DFT results

1. a shorted capacitor of polar (Pca21) Hf0.5Zr0.5O2 (111) between Ir(111) electrodes, 6 cation planes thick, ordered alloy, fcc Ir strained to fit the film, abrupt single-domain model, polarization counted from cubic fluorite, with 1 O added for each outermost cation at its top interface, polarized toward the top interface: LDA on r2SCAN+rVV10 geometries (remark: not checked against measurements; includes any change in the interface's reconstruction) formation energy of the O-rich interface from the stoichiometric one, referenced to O2 at 0 K without correction -2.17 eV per O added
2. 3C-SiC (space group F-43m) doped with 1.5×10²¹ cm⁻³ Mn occupying 3.12% of the Si sites, periodic neutral impurities, r2SCAN lattice of the undoped host, spin-orbit coupling neglected: r²SCAN (remark: not checked against measurements) total moment μ_tot per dopant 3 Bohr magnetons, Mn magnetic moment 2.96 Bohr magnetons, moment carried by the atoms neighbouring manganese -0.25 Bohr magnetons
3. C on Si's site near the interface of SiO2 on 4H-SiC(11-20), 2.0 Å into the amorphous SiO2 from interface 2, at a site bonded to 1 C + 3 O: HISS (remark: one site in one model; a metastable level in HSE06; includes a wider rearrangement of the stack; not converged with the cell's size; its depth differs with its charge; the same calculation in HSE06 missed its lab check) trap energy E_T − E_V for the 0/-1 transition, with E_V of 4H-SiC 3.59 eV, trap energy E_T − E_V for the -1/-2 transition, with E_V of 4H-SiC 3.61 eV
4. otherwise clean Si0.75Ge0.25(001)-2×1, band of the Si-H stretch of SiH bonded to three Si (one mode per cell) at the reacting site before the step Cl* + H* → HCl(g) (at the two atoms of one dimer (Si-Cl and Si-H)), 2.4 nm² surface cell: GGA-PBEsol mean bond distance of the stretching bonds 1.504 Å
5. monoclinic hafnium oxide (space group P21/c), S–S defect pair (SO–SO), charge +1, spin 1/2, on the O site with 3 Hf at a mean 2.08 Å and the O site with 3 Hf at a mean 2.08 Å, about C1 symmetry, nucleus: Hf with 6 O at 2.04 to 2.25 Å and 1 S at 2.55 Å, 5.09 Å from the atom with the most spin: r2SCAN on HSE06 geometries (remark: this charge is never the stable one; the isotropic part lacks core polarization) isotropic hyperfine coupling constant of ¹⁷⁷Hf 90.2 MHz, axial part (A∥ − A_iso)/2 of the ¹⁷⁷Hf hyperfine tensor 9.56 MHz
6. SiO2/Si(001) structure after nitridation, Si atom (bonded to 1 O at 1.67 Å, 1 N at 1.71 Å and 2 Si at 2.34 Å; bonded to the added N; 1.2 Å into the Si from the interface) at a regular Si-Si bond with added NH (charge 0; 0.8 Å into the Si from the interface) in a stack: HSE06 ΔSCF (remark: atoms' shifts narrowly missed their lab check; one small model of the interface; the frozen core made Si's shifts 12% too large in test molecules) ΔBE (Si 2p, same atom, with defect minus without) 0.31 eV
7. pristine aluminum (111) substrate, surface Al atom (bonded to 3 Al, and to C and Zn of the adsorbate; 1.7 Å above the adsorbate-free surface's top heavy atom) beside the adsorbed product of the step ZnEt* → Zn* + Et* (earlier: ZnEt2 dissociates at its bond to Et), adsorbate coverage of 0.91 per nm²: PBEsol ΔSCF on r2SCAN+rVV10 geometries (remark: its lab check passed, but had no case like this; the product may have lower forms) Al 2p3/2 binding energy (referenced to the Fermi level, calibrated to one measured line) 72.43 eV, Al 2p3/2 binding energy shift relative to the substrate peak -0.21 eV
8. amorphous phase of In-Ga-Zn-O with 1:3:2 cation stoichiometry, O atom (bonded to 3 Ga; 2.80 Å from the defect) at an O vacancy (charge 0; the missing O was bonded to 2 Ga and 1 Zn; nearest metals Ga at 1.7 Å, Ga at 1.7 Å, Zn at 2.8 Å, Ga at 3.2 Å and Ga at 3.3 Å): r²SCAN (remark: such values missed their lab check; a learned potential made the glass) ¹⁷O quadrupole coupling constant (C_Q) 5.80 MHz, electric field gradient asymmetry parameter 0.28